Calculated properties

| Crystal | Space group | Case | Theory | Work function [eV] | experiment |
|---|---|---|---|---|---|
| Pd3Al2 | I4/mmm, tetragonal | (110) surface | DFT (r2SCAN) | 4.83 | - |
| BaAl11 | I4_1/amd, tetragonal | (100) surface | DFT (r2SCAN) | 3.25 | - |
| CuSbS | Pnma, orthorhombic | (201) surface | r2SCAN+rVV10 | 4.65 | - |
| HfZr4TiSi4 | P4/m, tetragonal | (121) surface | DFT (r2SCAN) | 3.78 | - |
| LaPd3O4 | Pm-3n, cubic | (211) surface | DFT (r2SCAN) | 4.54 | - |
| ZrPtZn5 | P4/mmm, tetragonal | (312) surface | DFT (r2SCAN) | 3.91 | - |
| Sr2MgCu2 | Immm | (013) surface | r2SCAN+rVV10 | 3.01 | - |
| cobalt (Co) | Fm-3m, cubic | (111) surface | DFT (r2SCAN) | 5.10 | Co (fcc, Fm-3m): work function 5 eV |